Computed values

HSE06 run on beta-Ga2O3 (space group C2/m), K on Ga's site, charge +2, spin 2, on the Ga site with 4 O at a mean 1.84 Å, about C1 symmetry, nucleus: Ga with 6 O at 1.87 to 2.10 Å, 5.26 Å from the atom with the most spin (remark: a lower, rearranged state exists; the ground state is unsure) finished: nuclear quadrupole coupling constant (NQCC) of gallium-69 = -19.7 MHz, electric field gradient asymmetry parameter = 0.42, atomic spin population (Voronoi partitioning) = -0.008 electrons, site-projected net spin of s character (PAW sphere) = -0.006 electrons, net p-electron spin within the atom's projector augmented-wave sphere = -0.008 electrons, N_d↑ − N_d↓ in the atom's PAW sphere = 0.003 electrons
PBEsol on HSE06 geometries run on wurtzite GaN (space group P63mc), Ru on Ga's site, charge -1, spin 2, about Cs symmetry, nucleus: Ga with 4 N at 1.91 to 1.96 Å, 3.22 Å from the atom with the most spin, mean of 4 alike (remark: the ground state is unsure) finished: nuclear quadrupole coupling constant (NQCC) of gallium-69 = -9.74 MHz, atomic spin population (Voronoi partitioning) = 0.022 electrons